Task: estimate the r2SCAN on r2SCAN+rVV10 geometries result for a surface Hf atom (bonded to 6 O; 0.9 Å below the adsorbate-free surface's top heavy atom) beside intact adsorbed trisilylamine on clean m-HfO2(001) (coverage 0.95 per nm²) (remark: the surface is metastable, as it has a lower form; at best metastable, as a reacted form is lower; a bond of the surface opens).
Answer: initial-state Bader charge of Hf (no core hole) 2.65 e and QTAIM charge of Hf in the presence of the core hole, including the hole's charge 2.79 e